Calculated properties

Compound; System; Method; Remark; Length of the C–C bond in the adsorbed state [angstrom]; Ni-Cl bond length of the adsorbed species [angstrom]
Ni(tmeda)(CH3)Cl adsorbed on Al/Ni-terminated NiAl(110); tmeda: tetramethylethylenediamine; rev-vdW-DF2; a bond is so stretched that an adsorbate may be little more than its pieces; 1.53; 2.25